Crystal & Space group & Method & Result \\
\hline
TlCr3S5 & C2/m & r²SCAN & net magnetization 0.00 μB per atom \\
antifluorite Rb$_2$Te & No. 225 & r²SCAN+rVV10 & c$_V$(298 K) 0.248 kJ/(kg K) \\